r2SCAN predicts that In5Mg3Pt4 (No. 215) (remark: doubtful) has a density of states within about 0.4 eV of the Fermi energy of 0.415 states/eV per atom and a formation energy referenced to the Fm-3m phases of PtIn2 and PtMg2 of -35.52 meV per atom.
HSE06 gives Hg3PbS5Zn (No. 160) (with the lattice vectors of CdHg3ZnS5) a computed min. direct gap of 1.148 eV.
PBEsol gives Sn2SeS3 (R-3m) (-2.4% biaxial strain in the (0001) plane) a volume of 23 Å³/atom.
AM05 gives O2RbSc (No. 122) (with the lattice vectors of RbAlO2) a computed min. direct gap of 4.412 eV.
PBEsol gives Al4Ir5Zn (No. 123) a room-temperature resistivity of 3 micro-ohm cm.
PBEsol gives CdN6 (No. 5) (uniaxial [100] strain of +2.4%, laterally clamped) a static dielectric constant of 8.
r2SCAN+D3(BJ) gives copper(II) selenite (CuSeO3) (No. 2) (pressurized to 6 GPa) (remark: not the ground state) a minimum optical phonon frequency ω_min at the Γ point (imaginary modes negative) of 100.4 1/cm.
PET-OMAD-S (machine-learned potential) predicts that γ-molybdenum monocarbide has a C44 of 210.7 GPa, a max. Γ phonon freq. (computed cell) of 590.4 1/cm, a polycrystalline Poisson's ratio ν (Hill average) of 0.231, a speed of sound (longitudinal, polycrystalline) of 8.293 km/s, an aggregate shear-wave velocity VS of 4.905 km/s and an elastic Debye temperature θD of 746.9 K. As measured, MoC (hexagonal) has a Poisson's ratio of 0.204. As measured, MoC (phase not stated) has a Debye temperature of 620 K.